Simulation summary

We ran RPA@PBEsol//r2SCAN+rVV10 on MeNH2 adsorbed on bare anatase TiO2(101) (molecular adsorbate, areal density 0.86 nm⁻²) and found that its adsorption energy (negative if bound) is -1.35 eV.